Computed values

Rb₂MoBr₆ (space group I4/mmm) was studied in r²SCAN+rVV10, where its mean atomic volume equals 31.6 Å³ per atom.

Within r²SCAN, KSi₃O₂N₃ (space group R3) is found to have a mean atomic volume of 10.7 Å³ per atom.